hybrid DFT (HSE06) gives rutile SnO2 (P42/mnm, #136) a computed Eg^dir of 2.401 eV. In experiments on it, the band gap is 3.6 eV (n-type).
hybrid DFT (HSE06) predicts that the YScInN3 (010) surface (Imm2, #44) (9.5 Å thick) has a computed Eg^dir of 2.563 eV.